First-principles data

| Crystal | Symmetry | Case | measured | Functional | Remark | Result |
|---|---|---|---|---|---|---|
| 3R-NbSe2 | R3m | sheet, 3 layers | - | PBE+D3(BJ) | - | cleavage energy 0.64 J/m² |
| LuNbS6 | Pm | atomically thin sheet, layer number N = 1 | - | LDA | - | theoretical band gap 0.00 eV |
| ordered NbAs0.5P0.5 | Pc | (010) slab, thickness t = 9.6 Å | - | PBE | doubtful: it includes the strain energy of another functional's geometry | surface energy 1.85 J/m² |
| CdMnS2 | Pmn2_1 | (100) slab, thickness t = 8.2 Å | - | SevenNet-l3i5 (machine-learned potential) | - | surface energy 0.32 J/m² |
| phenacite-type Ge3N4 | - | (0001) slab, thickness t = 7.7 Å | - | SCAN | - | ionization potential 6.21 eV |
| Al2O3 | R3m | neutral point defect Al(i), periodic cell with 35 atoms | - | PBE | - | largest shift of a host atom 2.122 Å |
| Ni2GaBi | Pmc2_1 | (010) slab, thickness t = 18.0 Å | - | RPBE | doubtful: it includes the strain energy of another functional's geometry | surface energy 0.58 J/m² |
| L12 YIn3 | - | (111) slab, thickness t = 10.5 Å | - | r2SCAN+rVV10 | - | work function 4.10 eV |
| Cs4PBr | R-3m | - | - | PBEsol | doubtful | density of states within about 0.2 eV of the Fermi level 0.157 states/eV per atom |
| Y3Si2F | P-4m2 | neutral point defect V(F), periodic cell with 24 atoms | - | PBEsol | - | density of states within about 0.4 eV of the Fermi level 0.724 states/eV per atom |
| ordered Ga0.8Al0.2As | Cm | (11-20) slab, thickness t = 4.0 Å | Ga0.8Al0.2As (alloy, F-43m): band gap 1.76 eV (film, low temperature, -400 mV bias, photocurrent onset) | HSE06@PBE | - | theoretical band gap 2.32 eV |
| HfGe3Si4O16 | P1 | - | - | PBEsol | - | energy of formation -2.43 eV per atom |